Simulation summary

Task: estimate the GAM result for a neutral Mg-on-Au antisite in Mg7Au2In (I4/mmm) (50-atom cell).
Answer: density of states within about 0.4 eV of the Fermi level 0.362 states/eV per atom

Task: estimate the r2SCAN+D3(BJ) result for Hf1 S2 Se4 Sn2 (#12).
Answer: calculated band gap 0.53 eV

Task: estimate the GAM result for a neutral nitrogen-site vacancy (site 3 of 4) in ordered Sn1.5GeSi0.5N4 (#160) (calculated in a cell of 56 atoms) (remark: doubtful: the moment doesn't fit the electron count, so bands are partly filled on this k-mesh).
Answer: net spin moment of the cell 0.750 μB and largest spin moment on one atom 0.172 μB

Task: estimate the r2SCAN result for a neutral palladium-site vacancy (site 5 of 5) in Pd12 Sb1 Sc3 (#123) (calculated in a cell of 32 atoms).
Answer: density of states within about 0.4 eV of the Fermi level 0.461 states/eV per atom

Task: estimate the mBEEF result for a substitutional lead impurity at the indium site in LiInSi2O6 pyroxene (1 of 4 replaced).
Answer: net spin moment of the cell 1 μB and largest spin moment on one atom 0.314 μB

Q: What does HSE06 give for the Fe4 Ni1 Pd2 Pt2(100) surface (#12) (thickness t = 10.7 Å) (remark: doubtful: it includes the strain energy of another functional's geometry)?
A: The surface energy is 1.86 J/m².

Task: estimate the r2SCAN result for the Ag2 Cu3 In1(010) surface (#8) (thickness t = 6.1 Å).
Answer: work function 4.22 eV

Q: What does WC give for the Hg2 U1(10-10) surface (#191) (thickness t = 4.4 Å)?
A: The density of states within about 0.2 eV of the Fermi level is 2.326 states/eV per atom, the spin polarisation near the Fermi level is 46.45 % and the largest spin moment on one atom is 2.858 μB.

Q: What does PBEsol give for Ag1 Cu1 Ga2 Se3 Te1 (#1)?
A: The volume is 24.1 Å³ per atom.

Q: What does TASK give for tantalum disulfide (#166)?
A: The density of states within about 0.4 eV of the Fermi level is 0.438 states/eV per atom.

Q: What does r2SCAN give for a neutral Rh-on-Ga antisite (8-fold site) in YRh4CuGa2 (P4/mmm) (32-atom cell)?
A: The mean outward shift of the defect site's first shell of neighbours is 0.035 Å and the largest shift of a host atom is 0.040 Å.

Q: What does r2SCAN give for ordered Cu2MgSi0.5Ge0.5Se3.5S0.5 (#6)?
A: The volume is 21.8 Å³ per atom.

Task: estimate the PBEsol result for Ir1 O6 Ru2 (#164).
Answer: density of states within about 0.2 eV of the Fermi level 0.362 states/eV per atom, shear modulus (Hill average) 88.70 GPa, Young's modulus (Hill average) 243.4 GPa, elastic constant C11 434.9 GPa, elastic constant C12 266.3 GPa and elastic constant C13 252.4 GPa

Task: estimate the r2SCAN result for the Ba1 Ru1 Y3(10-10) surface (#194) (thickness t = 20.2 Å).
Answer: density of states within about 0.2 eV of the Fermi level 1.114 states/eV per atom

Q: What does r2SCAN give for a neutral yttrium-site vacancy in Al2 La1 O6 Y1 (#44) (supercell size: 40 atoms, reference: pure elements)?
A: The formation energy is 13.15 eV.

Q: What does HSE06 give for the As2 In1 Pd7 Sb2(001) surface (#12) (thickness t = 15.1 Å) (remark: doubtful)?
A: The density of states within about 0.2 eV of the Fermi level is 0.367 states/eV per atom.

Q: What does r2SCAN give for the Co1 Cu2 Ni3(100) surface (#31) (thickness t = 4.9 Å)?
A: The density of states within about 0.2 eV of the Fermi level is 0.789 states/eV per atom, the spin polarisation near the Fermi level is -63.21 % and the largest spin moment on one atom is 2.139 μB.

Q: What does HSE06 give for the ordered Cd0.6Hg0.4S0.2Te0.8(010) surface (#1) (thickness t = 4.5 Å)?
A: The mean distance to the nearest neighbour is 2.649 Å, the distance between the film's outermost nuclei is 3.245 Å and the shortest distance between two atoms is 2.459 Å.

Task: estimate the GW (G0W0 from HSE06) result for Ag substituting for Ti in anatase TiO2 (I41/amd) (1 in 10).
Answer: calculated gap between filled and empty levels 1.953 eV

Q: What does PET-OMat-S (machine-learned potential) give for a substitutional titanium impurity at the bismuth site in bismuth indate (#161) (1 of 8 replaced)?
A: The substitution energy is -3.39 eV.

Task: estimate the HSE06 result for the (311) surface of Pt3Al (Pm-3m) (3.5 Å film) (remark: doubtful: it includes the strain energy of another functional's geometry).
Answer: surface energy 2.12 J/m²

Task: estimate the r2SCAN result for a substitutional lead impurity at the aluminum site in Al2 Ni1 Sr1 (#166) (1 of 16 replaced).
Answer: substitution energy 0.24 eV

Q: What does HISS+SOC give for the Ag1 S2(001) surface (#205) (thickness t = 9.2 Å)?
A: The work function is 5.75 eV.

Task: estimate the r2SCAN+D3(BJ) result for a nanosheet of I3 Ni1 (#148) (2 ML).
Answer: work function 5.89 eV